Within B2GP-PLYP-D3(BJ)//ωB97X-D3(BJ), the gas-phase dissociative electron attachment e⁻ + AlEtCl2 → AlCl2⁻ + C2H5 (remark: not checked against measurements) is found to have a thermochemical threshold energy at 0 K of 1.03 eV. Within r²SCAN + spin-orbit coupling, IrCuB (space group Fdd2) (DFT-r2SCAN optimised structure, c_0 < a_0 < b_0) is found to have a product ρλ of resistivity and mean free path (constant mean free path, along a) of 46.5 ×10⁻¹⁶ Ω m², a product ρλ of resistivity and mean free path (constant mean free path, along b) of 34.6 ×10⁻¹⁶ Ω m², a product ρλ of resistivity and mean free path (constant mean free path, along c) of 32.0 ×10⁻¹⁶ Ω m² and a product ρλ of resistivity and mean free path (constant mean free path, from the conductivity's mean over directions) of 36.7 ×10⁻¹⁶ Ω m². Within DFT-r2SCAN, Co segregant at the Ti-terminated Mo(110)/TiN(111) coincidence interface (1 solute per 0.98 nm², 14:13 surface unit cell match, twist angle 0.8°, TiN strain 0.2% and -2.7%) (remark: not checked against measurements; an idealized interface, with no sites tried inside the TiN) is found to have a segregation energy from a substitutional site in bulk Mo (negative if bound) (most stable site) of -0.31 eV. The etch step (*Si)3Si• + CF4(g) → (*Si)3SiF + CF3(g) (the dangling bond taking F from CF4) on slab of Si(111) whose top-layer atoms are each capped with one H (1.15 nm² slab model) was studied in r²SCAN+rVV10 (remark: this method missed its lab check on barriers; semilocal DFT tends to lower or remove radicals' barriers), where its activation barrier (from the adsorbed state) equals 1.26 eV, its transition-state energy (relative to the separated reactants) equals 1.13 eV, its reverse barrier (from the adsorbed products) equals 1.61 eV and its overall barrier (largest rise from any state to a later one, desorption included) equals 1.26 eV. Within r²SCAN ΔSCF on r²SCAN+rVV10 geometries, a surface Ni atom (bonded to 4 Si, and to Al of the adsorbate; 0.1 Å below the adsorbate-free surface's top heavy atom) beside reacted AlMe2(OiPr) (split into C4H10AlO (on Ni and Si) and CH3 (on Si)) on clean (010) face of orthorhombic NiSi (Pnma, shortest axis b) (adsorbate coverage of 0.44 per nm²) (remark: its lab check passed, but had no case like this; the thin slab distorts; the surface is metastable, as it has a lower form; its calibration, in a metal, may not carry over; other products may be lower) is found to have a core-level Ni 2p3/2 binding energy (from the Fermi level, calibrated to one measured line) of 853.27 eV. Within r²SCAN ΔSCF, an O atom (neighbours Ga at 1.84 Å (which has 3 O), In at 2.14 Å (5 O), In at 2.17 Å (5 O); 2.83 Å from the defect) at interstitial H (charge -1; as H on metal; nearest metals Ga at 1.6 Å, Zn at 2.1 Å, Ga at 3.2 Å, Zn at 3.4 Å and In at 3.7 Å) in low-density a-InGaZnO4 (ρ = 4.75 g/cm³) (remark: not checked against measurements; a learned potential made the glass; usually not the lowest form at this charge; without the cell's charged background, about 0.2 eV higher per unit of positive charge) is found to have a core-level O 1s binding-energy shift (relative to its element's mean in the defect-free film) of -0.88 eV. the gas-phase dissociation Cu(OMe) → Cu + OCH3 was studied in r²SCAN-D4//ωB97X-D3(BJ) (remark: not checked against measurements), where its bond dissociation energy at 0 K equals 2.45 eV. Within LAK ΔSCF on r²SCAN geometries, a Ga atom (with a share of the trapped electrons; neighbours O at 1.88, 1.96 and 2.02 Å; nearest metal Ga at 2.51 Å; 1.89 Å from the defect) at an O vacancy (charge 0; the missing O was bonded to 3 Ga; nearest metals Ga at 1.2 Å, Ga at 1.9 Å, Ga at 2.5 Å, Ga at 3.3 Å and Ga at 3.4 Å) in Ga2O3 (amorphous) (remark: not checked against measurements; a learned potential made the glass; includes a lasting rearrangement of the glass) is found to have a core-level Ga 2p binding-energy shift (relative to its element's mean in the defect-free film) of 0.11 eV. Within transition-state theory on rev-vdW-DF2//r²SCAN+rVV10, the reaction GeH4(g) → GeH3* + H* (dissociative adsorption) at the two atoms of one dimer (bare Si and bare Si) on bare Si0.75Ge0.25(001)-2×1 surface, epitaxially strained to silicon (−1.0%) (lateral cell area of 2.36 nm²) (remark: r2SCAN+rVV10 missed its lab check on barriers; one random arrangement of the alloy) is found to have a log10 of the rate of crossing the barrier in s⁻¹ (from the gas at 1 Torr, per free site, 400 °C) of 2.1, a log10 of the rate of crossing the barrier in s⁻¹ (from the gas at 1 Torr, per free site, 600 °C) of 2.4, a log10 of the rate of crossing the barrier in s⁻¹ (from the gas at 1 Torr, per free site, 800 °C) of 2.5, a log10 of the rate of crossing the barrier in s⁻¹ (from the gas at 1 Torr, per free site, 1000 °C) of 2.7, a log10 of the rate constant of crossing the barrier in s⁻¹ (from the adsorbed state, 400 °C) of 9.4 and a log10 of the rate constant of crossing the barrier in s⁻¹ (from the adsorbed state, 600 °C) of 10.0. Within binary-encounter-Bethe (BEB) theory on Hartree-Fock orbitals with an ωB97M-V threshold, gaseous FeCl2(CO)4 (name: tetracarbonyldichloroiron) (remark: not checked against measurements; Hartree-Fock's electronic state may differ from DFT's) is found to have a total electron-impact ionization cross section at 10 eV of 0.500 Å², a total electron-impact ionization cross section at 12 eV of 1.84 Å², a total electron-impact ionization cross section at 15 eV of 3.98 Å², a total electron-impact ionization cross section at 20 eV of 7.17 Å², a total electron-impact ionization cross section at 30 eV of 13.1 Å² and a total electron-impact ionization cross section at 50 eV of 18.5 Å². the reaction AlH(CH3)2Cl* + NiCl* → Al(CH3)2Cl* + NiHCl* on Al/Ni-terminated NiAl(110) was studied in optB88-vdW//rev-vdW-DF2 (remark: the same calculation in rev-vdW-DF2 missed its lab check; only an estimate, as no saddle converged), where its activation barrier from the separately adsorbed reactants equals 0.16 eV. Within DFT-r2SCAN, shear displacement of 1/2[1-11] across the (110) slip plane in RuAl (space group Pm-3m) (3% out-of-plane tensile strain, with work against the resulting constant stress counted in the energy) (remark: not checked against measurements; this method probably overstates the magnetism) is found to have a unstable stacking fault energy (relaxed only along the normal) of 908 mJ/m², a fraction of the slip at the energy's maximum (relaxed only along the normal) of 0.5, a greatest restoring stress (relaxed only along the normal) of 11.53 GPa and a fault energy after the whole slip (relaxed only along the normal) of 446 mJ/m². An In atom (bonded to 6 O; 2.70 Å from the defect) at interstitial H (charge +1; as a hydroxyl; nearest metals In at 2.7 Å, In at 2.7 Å, In at 2.8 Å, In at 3.2 Å and Ga at 3.4 Å) in amorphous multicomponent oxide with In, Ga and Zn cations in a mole ratio of 2:1:1 was studied in DFT-r2SCAN (remark: not checked against measurements; a learned potential made the glass; without the cell's charged background, about 0.2 eV higher per unit of positive charge; with the core hole its sign may differ), where its initial-state In 1s binding-energy shift (relative to its element's mean in the defect-free film) equals 0.28 eV and its initial-state In 1s binding-energy shift (relative to the same atom without the defect) equals 0.36 eV. The removal of one surface atom as HfCl4(g) on monoclinic HfO2(-111) bearing 2.3 terminal and 2.3 bridging OH groups per nm², after uptake of 6.1 HCl per nm² (A = 1.31 nm² per surface cell) was studied in HSE06//r²SCAN+rVV10 (remark: not checked against measurements; an upper bound), where its removal energy (at the easiest site found, with any ligands taken from the surface) equals 4.40 eV. Within rev-vdW-DF2, the elementary step TiI4* + AlCl2* → AlCl2I* + TiI3* on the Al-terminated (110) surface of γ-TiAl (remark: this method missed its lab check; an adsorbed state has a lower form, perhaps behind a barrier; DFT didn't follow the whole path) is found to have an activation barrier from the separately adsorbed reactants of 0.07 eV. polar orthorhombic (Pca21) Hf0.5Zr0.5O2 with Gd on 6.25% of the cation sites and Ta on 6.25% of the cation sites (stress-free, one quasi-random Hf14Zr14Gd2Ta2O64 cell, uniform polarization reversal through the tetragonal structure) was studied in DFT-r2SCAN (remark: not checked against measurements; probably an upper bound), where its switching barrier equals 52.1 meV per formula unit. Within DD-r²SCAN, substitutional gallium on the aluminum site in θ-Al2O3 (space group C2/m) (ground-state structure at each charge state q) (remark: not checked against measurements) is found to have a lowest principal value of the elastic dipole (positive if it expands the crystal) (charge 0) of 2.9 eV, a middle principal value of the elastic dipole (positive if it expands the crystal) (charge 0) of 3.0 eV and a highest principal value of the elastic dipole (positive if it expands the crystal) (charge 0) of 3.5 eV. Within r²SCAN on r²SCAN+rVV10 geometries, a Mo atom (bonded to 2 O and 2 Cl, and to Ge of the surface) of intact adsorbed MoO2Cl2 on p(2×2) asymmetric-dimer reconstruction of clean Ge(100) (adsorbate coverage of 0.78 per nm²) (remark: less sure, as electrons probably drifted into a level that the hole pulls down) is found to have a Bader charge of Mo (with the core hole, counting its charge) of 1.76 e and an adsorbate's gain of Bader electrons with the core hole (which overstates the charge transfer) of 0.81. Within BEEF-vdW on rev-vdW-DF2 geometries, an ordered monolayer of the phosphonic acid C2H7O3P (R-PO(OH)2 → RPO3H* + ½ H2, R = ethyl) on bare (0001)-oriented cobalt surface (remark: not checked against measurements; a small difference, which magnifies errors) is found to have a reaction energy per added molecule (on going from 3.17 to 3.81 per nm², negative if favourable) of -0.7 eV and a reaction energy per added molecule (on going from 3.81 to 4.76 per nm², negative if favourable) of -1.5 eV. Substitutional chlorine on the phosphorus site in cubic AlP (q = +2) was studied in r²SCAN + T-matrix (remark: not checked against measurements; the defect's scattering is probably a little low; a weak resonance can come from the cell's size), where its resonant phonon-scattering frequency equals 2.5 THz. the Si–N bond-breaking reaction between HF2⁻ and a cluster mimicking silicon nitride (SiF3-N(SiH3)2) under aqueous conditions (plus 3 explicit H2O, etchant conc. 1 M, proceeding associatively) was studied in B3LYP-D4/C-PCM (remark: this method missed its lab check; ωB97M-V's Si-N barriers are far below those from measured etch rates), where its Gibbs energy rise at 25 °C (between the two points that set ωB97M-V's barrier) equals 28.9 kJ/mol. Hf0.5Zr0.5O2:Ta,N (Pbcn, Ta cation fraction 3.12%, N anion fraction 1.56%) (unstressed, disorder represented by a single Zr16Hf15TaO63N quasirandom cell) was studied in DFT-r2SCAN (remark: not checked against measurements), where its energy relative to the polar Pca21 phase equals 42.0 meV per formula unit. Within DFT-r2SCAN, substitutional erbium on the carbon site in 4H-SiC (4H polytype, C k site, charge state +2, 1 unpaired electron, Er relaxed off-site) is found to have a distance from Er to Si (the 3rd to 4th nearest Si among the neighbors of Er and of its starting site) of 2.66 Å and a stretching force constant between Er and Si (the 3rd to 4th nearest Si among the neighbors of Er and of its starting site) of 8.0 eV/Å². O vacancy near the amorphous SiO2/amorphous InGaZnO4 interface (model 2) (0.5 Å into the amorphous InGaZnO4 from interface 1, total charge +2, reaction: H in the O vacancy + H on a nearby anion → the vacancy + H2) was studied in HISS + transition-state theory with a kT/h prefactor (remark: one path at one site in one model; an end point may not be fully relaxed; the reactants have a lower arrangement; not checked against measurements), where its log10 of the zero-point-corrected forward rate per second (at 125 °C) equals 1.5 and its log10 of the zero-point-corrected forward rate per second (at 400 °C) equals 6.4. gaseous Ni(C2H4) (name: (ethylene)nickel) was studied in ωB97M-V//ωB97X-D3(BJ) (remark: not checked against measurements), where its vertical electron affinity equals 0.09 eV. Within G0W0@r²SCAN + r²SCAN relaxation energies, substitutional boron on the oxygen site in HfZrO4 (space group P21) (ordered alloy, 2a site coordinated by 2 Zr, 1 Hf and 1 O at an average distance of 2.21 Å) (remark: a charge may not be stable; the host's gap may be too narrow; not converged with the cell's size; not checked against measurements) is found to have a transition level above valence band (+2/+1) of 3.75 eV and a transition level above valence band (0/-1) of 4.08 eV. the reaction 10/3 TaSi2(s) + TaCp(CO)4(g) → 2 SiO2(s) + 14/3 SiC(s) + 13/3 TaC(s) + 5/2 H2(g) was studied in r²SCAN+rVV10//rev-vdW-DF2 (remark: this method missed its lab check, putting depositions too far uphill), where its electronic reaction energy equals -17.11 eV, its reaction free energy with each gas at 1 bar (200 °C) equals -17.39 eV, its reaction free energy with each gas at 1 bar (300 °C) equals -17.32 eV and its reaction free energy with each gas at 1 bar (400 °C) equals -17.26 eV. Within DFT-r2SCAN, a self-supporting film (orientation (112), thickness 0.45 nm) of TaAs (space group I41md) (4 atomic layers thick, inequivalent surfaces, Ta termination on top) is found to have a relaxed interlayer spacing (layers 1 and 2 from the top, negative as they have swapped) of -0.474 Å, a relaxed interlayer spacing (layers 2 and 3 from the top) of 1.951 Å and a relaxed interlayer spacing (layers 3 and 4 from the top) of 1.053 Å. The reaction N-H* + Ru(EtCp)(NC4H4) → N-Ru(EtCp)* + pyrrole (Ru(EtCp)(NC4H4) = (ethylcyclopentadienyl)(pyrrolyl)ruthenium) on AlN(0001) fully covered by NH2 and NH3 in a 3:1 ratio, one per top Al site (1.00 nm² slab cell, gas phase at 10 Pa) was studied in transition-state theory on HSE06-D3(BJ)//r²SCAN+rVV10 (remark: r2SCAN+rVV10 missed its lab check on sticking probabilities; a higher saddle may lie on the way; other bonds change too; the polar slab has an unscreened field), where its Arrhenius activation energy of the reaction from the adsorbed state (250 °C) equals 2.35 eV, its log10 of the rate constant of the reaction from the adsorbed state in s⁻¹ (250 °C) equals -9.0, its log10 of the reverse rate constant in s⁻¹ (250 °C) equals 5.9 and its log10 of the reaction probability per collision (250 °C) equals -19.6. Within PBE0-D3(BJ)//ωB97X-D3(BJ), the gas-phase abstraction pathway from SiH4 + OH to SiH3 + H2O is found to have a reaction enthalpy at 298 K of -111.9 kJ/mol. Within ωB97M-V without VV10//ωB97X-D3(BJ), gaseous MoO(OH)2 (name: dihydroxooxomolybdenum) (remark: a ground state's spin is unsure) is found to have a dipole moment of 1.37 D. Within HSE06 on r²SCAN+rVV10 geometries, rutile TiO2 with 1 Ga for Ti and 1 interstitial H in 8 formula units (lowest arrangement found, stress-free, space group P1) (remark: not checked against measurements) is found to have a theoretical band gap of 3.74 eV.